Formula  Space group  Case  Theory  Remark  Result  lab value
Pd2BiTe3  P-3m1, #164  P atom occupying a Te lattice site (P(Te)), substitution level 1/18  r2SCAN meta-GGA  -  lattice constant a 8.121 Å; lattice constant c 5.332 Å; mean distance from the doped site to its 3 nearest neighbours 2.440 Å; change in volume per atom -1.252 %  -
Cu2HgSiS4  I-42m, #121  -  r2SCAN meta-GGA  -  formation energy -0.5 eV per atom  -
Zr4PtAg  P4/mmm, #123  neutral antisite Pt on the Ag sublattice (Pt(Ag)), 24-atom simulation cell, with respect to the elemental phases  r²SCAN+SOC  -  formation energy -1.8 eV  -
TlHfS2F(010) slab  P21/m, #11  7.3 Å thick layer  HSE06 hybrid DFT  -  electron affinity 3.2 eV  -
Hf4NbC5(100) slab  I4/m, #87  14.5 Å thick layer  mBEEF  -  density of states within about 0.2 eV of the Fermi level 0.190 states/eV per atom  -
2H-ScCuO2  -  -  evGW0@r²SCAN  -  theoretical widest gap near the Fermi level 3.772 eV; theoretical gap between filled and empty levels 3.772 eV  ScCuO2 (phase not stated): band gap 3.5 eV
Zr2WVC4(11-20) slab  R3m, #160  6.3 Å thick layer  N12  doubtful: it includes the strain energy of another functional's geometry  surface energy 2.9 J/m²  -
HgSe  -  two-dimensional (2D) nanosheet  HSE06 hybrid DFT  -  theoretical widest gap near the Fermi level 1.727 eV; theoretical gap between filled and empty levels 1.727 eV  -
Sr2Au3Bi  Fmmm, #69  neutral Sr vacancy (V(Sr)) (13-fold site), periodic cell with 36 atoms  HSE03  -  density of states within about 0.4 eV of the Fermi level 0.215 states/eV per atom  -
Sc4AuSeS2  P2/m  neutral Se vacancy, 32-atom cell  DFT-LDA  -  density of states within about 0.4 eV of the Fermi level 0.624 states/eV per atom  -
fluorite-type PtIn2  -  Ga atom occupying an In lattice site (Ga(In)), Ga doping level: 3.85%  optB88-vdW  -  density of states within about 0.4 eV of the Fermi level 0.385 states/eV per atom  -
La3Y3ScSe8  R-3m, #166  neutral antisite Y on the La sublattice (Y(La)), 30-atom simulation cell, with respect to the elemental phases  r²SCAN+SOC  doubtful: it includes the strain energy of another functional's geometry  formation energy 0.5 eV  -